Computed values

When Sb2S2Se (R-3m) (-2.25% biaxial strain in the (0001) plane) is calculated with rVV10 (remark: doubtful), the E<sub>strained</sub> − E<sub>unstrained</sub> is 8.122 meV per atom. When half-Heusler CoTiSb (-3% axial strain in the [110] direction) is calculated with DFT-PBEsol, the E<sub>strained</sub> − E<sub>unstrained</sub> is 9.532 meV per atom and the stress along the uniaxial loading direction (positive for tension) is -6.150 GPa. We ran DFT-r2SCAN on AuCs<sub>2</sub>Cl (Cmcm, #63) (under biaxial strain of +2.4% in the (001) plane) and found that its E<sub>strained</sub> − E<sub>unstrained</sub> is 3.094 meV per atom and its mean biaxial stress (tension positive) is 0.480 GPa. When ScLiC (F-43m, #216) (-1% axial strain in the [111] direction) is calculated with DFT (LDA), the E<sub>strained</sub> − E<sub>unstrained</sub> is 0.524 meV per atom and the stress along the uniaxial loading direction (positive for tension) is -1.331 GPa. When rhombohedral Ca<sub>3</sub>SiO<sub>5</sub> (R3m, #160) (under biaxial strain of -2.4% in the (10-10) plane) is calculated with DFT-PBEsol, the E<sub>strained</sub> − E<sub>unstrained</sub> is 9.532 meV per atom and the mean biaxial stress (tension positive) is -4.889 GPa. When AgBC<sub>4</sub>N<sub>4</sub> (P-43m, #215) (+2.25% axial strain in the [111] direction) is calculated with DFT (LDA), the E<sub>strained</sub> − E<sub>unstrained</sub> is 0.388 meV per atom and the stress along the uniaxial loading direction (positive for tension) is 0.315 GPa. We ran HSE06+D3(BJ) on SnHf<sub>2</sub>S<sub>4</sub>TeSe (Cm, #8) ([100]–[010] shear strain: +3.38%) and found that its E<sub>strained</sub> − E<sub>unstrained</sub> is 1.398 meV per atom and its shear stress τ is 0.548 GPa. When Ga<sub>2</sub>In<sub>3</sub>As<sub>5</sub> (R3m, #160) (under biaxial strain of +3% in the (0001) plane) is calculated with DFT-r2SCAN, the E<sub>strained</sub> − E<sub>unstrained</sub> is 17.96 meV per atom and the mean biaxial stress (tension positive) is 3.494 GPa. We ran DFT (LDA) on Zn<sub>2</sub>HgCdTe<sub>4</sub> (Cm, #8) (-1% axial strain in the [100] direction) and found that its E<sub>strained</sub> − E<sub>unstrained</sub> is 0.643 meV per atom and its stress along the uniaxial loading direction (positive for tension) is -0.669 GPa. When Sn<sub>3</sub>GeSi (R3m, #160) ([1-100]–[0001] shear strain: +1.8%) is calculated with DFT-HSE06, the E<sub>strained</sub> − E<sub>unstrained</sub> is 0.960 meV per atom and the shear stress τ is 0.582 GPa. When Ti<sub>3</sub>HfSi<sub>2</sub>C<sub>6</sub> (P3m1, #156) (under biaxial strain of -1.5% in the (0001) plane) is calculated with DFT-r2SCAN, the E<sub>strained</sub> − E<sub>unstrained</sub> is 6.265 meV per atom and the mean biaxial stress (tension positive) is -5.420 GPa. When NbTlNa<sub>2</sub>O<sub>4</sub> (I-42m, #121) (under biaxial strain of -2% in the (001) plane) is calculated with DFT (LDA), the E<sub>strained</sub> − E<sub>unstrained</sub> is 3.370 meV per atom and the mean biaxial stress (tension positive) is -1.677 GPa. When ordered In₀.₅Al₀.₂₅Ga₀.₂₅S (Cm) ((010) biaxial strain, ε = +0.5%) is calculated with DFT-r2SCAN, the E<sub>strained</sub> − E<sub>unstrained</sub> is 0.281 meV per atom and the mean biaxial stress (tension positive) is 0.373 GPa. We ran SG4 on beta-PbO<sub>2</sub> (under biaxial strain of +0.5% in the (110) plane) and found that its E<sub>strained</sub> − E<sub>unstrained</sub> is 0.614 meV per atom and its mean biaxial stress (tension positive) is 1.742 GPa. We ran PET-OMAD-S+D3(BJ) (machine-learned potential) on cubic MgRbCl<sub>3</sub> (under biaxial strain of +1% in the (110) plane) and found that its E<sub>strained</sub> − E<sub>unstrained</sub> is 1.106 meV per atom and its mean biaxial stress (tension positive) is 0.734 GPa. We ran GFN1-xTB (tight binding) on GeBi<sub>4</sub>Te<sub>7</sub> (P-3m1, #164) ([1-100]–[0001] shear strain: +4.5%) and found that its E<sub>strained</sub> − E<sub>unstrained</sub> is 8.378 meV per atom and its shear stress τ is 2.155 GPa. We ran GFN1-xTB (tight binding) on Al<sub>4</sub>InP<sub>4</sub>As (R3m, #160) (+2% axial strain in the [1-100] direction) and found that its E<sub>strained</sub> − E<sub>unstrained</sub> is 2.366 meV per atom and its stress along the uniaxial loading direction (positive for tension) is 1.709 GPa. We ran DFT-PBEsol on Al<sub>3</sub>InPAs<sub>3</sub> (Pmm2, #25) (-2% axial strain in the [010] direction) and found that its E<sub>strained</sub> − E<sub>unstrained</sub> is 3.017 meV per atom and its stress along the uniaxial loading direction (positive for tension) is -2.080 GPa. When Al<sub>2</sub>InBN<sub>4</sub> (P-42m, #111) (+3.6% axial strain in the [001] direction) is calculated with DFT-r2SCAN, the E<sub>strained</sub> − E<sub>unstrained</sub> is 9.250 meV per atom and the stress along the uniaxial loading direction (positive for tension) is 8.575 GPa. We ran PET-OMat-S (machine-learned potential) on rock-salt SnTe (Fm-3m) (-1% biaxial strain in the (111) plane) and found that its E<sub>strained</sub> − E<sub>unstrained</sub> is 0.849 meV per atom and its mean biaxial stress (tension positive) is -0.443 GPa. We ran DFT-r2SCAN on Mg<sub>4</sub>SSe<sub>2</sub>Te (P-4m2, #115) (+1.6% uniaxial deformation along [110], cell otherwise fixed) and found that its E<sub>strained</sub> − E<sub>unstrained</sub> is 1.383 meV per atom and its stress along the uniaxial loading direction (positive for tension) is 1.021 GPa. When GaIn<sub>3</sub>As<sub>4</sub> (P-4m2, #115) (under biaxial strain of +1.5% in the (110) plane, other dimensions fixed) is calculated with DFT-r2SCAN, the E<sub>strained</sub> − E<sub>unstrained</sub> is 4.791 meV per atom and the mean biaxial stress (tension positive) is 1.764 GPa. When Tl2PdHgCl6 (C2/m) (+1.5% shear strain between [001] and [010]) is calculated with DFT (LDA), the E<sub>strained</sub> − E<sub>unstrained</sub> is 0.198 meV per atom and the shear stress τ is 0.174 GPa. We ran AM05 on NbAsP (C2/m, #12) ([001]–[010] shear strain: +2.4%) and found that its E<sub>strained</sub> − E<sub>unstrained</sub> is 3.288 meV per atom and its shear stress τ is 2.626 GPa.